GGA-PBE gives CdSe2Sn2Te (No. 44) (remark: doubtful: it includes the strain energy of another functional's geometry) a formation energy of -0.40 eV per atom.
PBE+D3 gives As7Ga3In4 (No. 160) (remark: doubtful: it includes the strain energy of another functional's geometry) a formation energy of -0.29 eV per atom.
GGA-PBE gives Al3NiTi2 (No. 194) a formation energy of -0.48 eV per atom.
r2SCAN meta-GGA gives ordered Ge1.5Si1.5N4 (No. 6) (remark: doubtful: it includes the strain energy of another functional's geometry) a formation energy of -0.70 eV per atom.
SevenNet-0 (machine-learned potential) gives copper antimony ditelluride (CuSbTe2) (No. 115) a formation energy of -0.09 eV per atom.
rVV10 predicts that Cd2AsBr (R3m) (remark: doubtful: it includes the strain energy of another functional's geometry) has a formation energy of -0.40 eV per atom.
GGA-PBEsol gives PbTaTe3 (P63/mmc) a formation energy of -0.08 eV per atom.
DFT-LDA predicts that GaAlN2 (Cm) (remark: doubtful: it includes the strain energy of another functional's geometry) has a formation energy of -1.29 eV per atom.
GGA-PBEsol gives C6Nb5 (No. 193) (remark: doubtful: it includes the strain energy of another functional's geometry) a formation energy of -0.11 eV per atom.
GGA-PBEsol gives InO2W (No. 166) a formation energy of -1.19 eV per atom.
SCAN gives Cr6GaPb (No. 200) (remark: doubtful: it includes the strain energy of another functional's geometry) a formation energy of 0.48 eV per atom.
SevenNet-0 (machine-learned potential) predicts that CaYSbS (P4/mmm) has a formation energy of -1.51 eV per atom.